transition-state theory on r2SCAN+rVV10 with PBEsol's prefactor gives a single Bi atom adsorbed at the B step edge (triangular microfacet) of Pd(111) (remark: this method missed its lab check on barriers; the slab's magnetism may be an artefact) a rate per path of hopping on the terrace (25 °C) of 1.5e+10 s⁻¹ and a rate per path of hopping on the terrace (100 °C) of 3.7e+10 s⁻¹.